Computed values

Lu6As2Sb3Bi (C2/m) by GGA-PBEsol -> volume 25.6 Å³/atom
C3H3N7Se3 (P-1) by rVV10 -> volume 13.9 Å³/atom
BiSb (R3m) by PBEsol+D3(BJ) -> volume 30.4 Å³/atom
AlGaS2 (Cm, #8) by r2SCAN+D3(BJ) -> volume 21.7 Å³/atom